First-principles data

Task: estimate the LAK ΔSCF on r²SCAN geometries result for a Ga atom (neighbours O at 1.88, 1.91, 1.97 and 2.35 Å; H at 1.54 Å; nearest metal Ga at 3.08 Å; 1.54 Å from the defect) at an O vacancy holding one H (charge -1; as H on metal; the missing O was bonded to 3 Ga; nearest metals Ga at 1.7 Å, Ga at 1.9 Å, Ga at 2.3 Å, Ga at 3.4 Å and Ga at 3.6 Å) in amorphous Ga2O3 (remark: not checked against measurements; a learned potential made the glass; metals trap two of the electrons, and in HSE06 such forms are almost never as stable as charge +1; without the cell's charged background, about 0.2 eV higher per unit of positive charge).
Answer: ΔBE(Ga 2p) relative to the Ga mean in the defect-free film -0.06 eV

Q: What does LAK ΔSCF on r²SCAN geometries give for the nearest metal to an H on metal at an O vacancy holding one H (charge +1) in amorphous InGaZnO4 of low density (5.24 g/cm³) (remark: not checked against measurements; a learned potential made the glass; without the cell's charged background, about 0.2 eV higher per unit of positive charge; some sites aren't minima in HSE06; some sites include a lasting rearrangement of the glass)?
A: The average Ga 2p binding energy shift for 13 sites occupied by Ga, with respect to the Ga average in the defect-free film is 0.19 eV, the lowest Ga 2p chemical shift from the mean gallium binding energy in the defect-free film (13 sites where the atom is gallium) is -0.32 eV, the Ga 2p chemical shift with respect to the average Ga 2p binding energy in the defect-free film, highest of 13 sites where that atom is gallium is 0.64 eV, the average Zn 2p binding energy shift for 7 sites occupied by Zn, with respect to the Zn average in the defect-free film is 0.31 eV, the lowest Zn 2p chemical shift from the mean zinc binding energy in the defect-free film (7 sites where the atom is zinc) is -0.02 eV and the Zn 2p chemical shift with respect to the average Zn 2p binding energy in the defect-free film, highest of 7 sites where that atom is zinc is 0.91 eV.

Q: What does r²SCAN ΔSCF give for a Ga atom (with a share of the trapped electrons; neighbours O at 1.89, 1.94 and 1.95 Å; nearest metal In at 2.81 Å; 1.81 Å from the defect) at an O vacancy holding one H (charge -1; as H on metal; the missing O was bonded to 1 In, 2 Ga and 1 Zn; nearest metals Ga at 1.8 Å, In at 2.0 Å, In at 2.2 Å, Zn at 2.5 Å and In at 3.2 Å) in a-In–Ga–Zn–O with cation ratio In:Ga:Zn = 1:2:1 (remark: not checked against measurements; a learned potential made the glass; the structure isn't a minimum in HSE06; metals trap two of the electrons, and in HSE06 such forms are almost never as stable as charge +1; without the cell's charged background, about 0.2 eV higher per unit of positive charge)?
A: The ΔBE(Ga 2p) relative to the Ga mean in the defect-free film is -0.81 eV.